Compound  Space group  Theory  Fractional change in magnetic moment per fractional change in volume  Bulk modulus of elasticity [GPa]
Mn-Pd-Ag compound MnPd9Ag2  P4/mmm  r²SCAN  1.24  160
Mn-Pd-Ag compound Mn4Pd5Ag  Pmmm  r²SCAN  0.36  139